COSe [No. 160], biaxially strained by +1.5% in the (10-10) plane by DD-r²SCANH -> calculated Eg 7.5 eV
VPrOSe2 [No. 12] by DFT (PBEsol) -> calculated Eg 0.0 eV
Sn3S4Se2, 2D slab by DFT (r2SCAN) (remark: doubtful) -> me* 0.35 mₑ
Sr5PbS6 [P-31m] by DFT (PBEsol) -> Debye temperature (elastic) 290.6 K
TaNbGe [No. 139] by DFT (PBEsol) (remark: without LO-TO splitting) -> highest Γ-point phonon frequency 254 1/cm
ZrRb2I3Br3 [No. 166] by DFT (PBEsol) -> volume 38 Å3/atom
BeNaKGeBr6 [No. 146] by revM06 -> calculated Eg 6.1 eV
SnInNi3S2 [No. 166], biaxially strained by +1.5% in the (0001) plane by DFT (r2SCAN) -> lattice parameter a 5.478 Å, unit cell dimension c 13.21 Å, volumetric mass density 6.875 g/cm³, mean nearest-neighbour distance 2.325 Å, minimum first-shell coordination distance d_min of In 2.710 Å, d_max from In to its first coordination shell 2.710 Å